First-principles data

Compound & Symmetry & System & Method & Remark & Result \\
\hline
β-Ga2O3 & C2/m & Zr on Ga's site next to interstitial H, in its lowest form at each charge & HSE06 & not checked against measurements & formation energy change ΔE$_{form}$ of the defect in charge state 0 for a -1.5% hydrostatic change in cell volume 210 meV; formation energy change ΔE$_{form}$ of the defect in charge state 0 for a +1.5% hydrostatic change in cell volume -203 meV; ΔE$_{form}$ (-2% biaxial strain, (001) plane, q = 0) 490 meV; ΔE$_{form}$ (+2% biaxial strain, (001) plane, q = 0) -464 meV; formation energy change ΔE$_{form}$ of the defect in charge state 0 (uniaxial stress ∥ [100], -1% strain) 69 meV; formation energy change ΔE$_{form}$ of the defect in charge state 0 (uniaxial stress ∥ [100], +1% strain) -64 meV \\
gas-phase protolysis Pt(CH3)2CpF + HF → Pt(CH3)CpF2 + CH4 & - & - & transition-state theory with Eckart tunneling on PBE0-D3(BJ)//ωB97X-D3(BJ) & the same calculation in ωB97M-V missed its lab check on rates; part of the path wasn't followed, so the barrier may be higher & log10 k at 100 °C (high-pressure limit, k in cm³ molecule⁻¹ s⁻¹) -33.2; log10 k at 200 °C (high-pressure limit, k in cm³ molecule⁻¹ s⁻¹) -28.9; log10 k at 300 °C (high-pressure limit, k in cm³ molecule⁻¹ s⁻¹) -26.1; log10 k at 400 °C (high-pressure limit, k in cm³ molecule⁻¹ s⁻¹) -24.1 \\
the aqueous oxidation of the Ge-H bond of GeH2(GeH3)-H (a cluster model of germanium) by peracetic acid with HF & - & 3 further explicit waters, etchant at 1 mol/L, its parts already together, one-step oxidation & r2SCAN-D4/SMD//B3LYP-D4 & this method missed its lab check; B3LYP-D4 and ωB97M-V disagree, so the saddle may be misplaced; ωB97M-V's barriers for Ge and SiGe are far above those from measured etch rates & Gibbs energy of activation at 25 °C taken as the largest increase from the reactants or any preceding minimum 69.5 kJ mol⁻¹; log₁₀(k$_{TST}$/s⁻¹) per bond (25 °C, [preassociated etchant] = 1 M) 0.6 \\
dissociation of adsorbed cyclo[CH(O)CHCHCHCH] into adsorbed Cp and O on Pt(111) & - & - & RPBE//rev-vdW-DF2 & not checked against measurements & reaction energy for separately adsorbed reactants and products -0.06 eV \\